We ran LAK + Landauer transport on Zn on the Al site at the Σ3 (112)[1-10] symmetric tilt grain boundary of CsCl-type NiAl (number of solute atoms per unit GB area = 2.49 nm⁻²) (remark: the same calculation in r2SCAN missed its lab check on pure metals' clean boundaries; may not be converged) and found that its specific resistance added to the clean boundary's is 0.013 fΩ m², its specific resistance is 0.319 fΩ m², its mean electron reflection probability is 25.0 % and its Landauer conductance per area is 0.7838 ×10¹⁵ S/m².
We ran DD-r2SCAN on N on O's site in InGaZnO4 (space group P2/m) (with its cations ordered, on the O site with 2 Ga + 2 Zn neighbours at a mean 1.99 Å, net spin 2 μB at charge +1 and 1 μB at charge 0, in a metastable form at charge 0) (remark: one charge is never the lowest (negative U)) and found that its transition level above valence band (+1/0) is 1.37 eV and its transition level below conduction band (+1/0) is 2.72 eV.